DFT results

1. (001) ZnAg6Au5 surface (space group Immm), 12.0 Å slab: GGA-PBEsol γ_surf 1.12 J m-2
2. La2Zn2In3 (space group P21/m), neutral La vacancy (12-fold site), 28-atom cell, from the pure elements: HSE (remark: doubtful: it includes the strain energy of another functional's geometry) defect formation energy 3.84 eV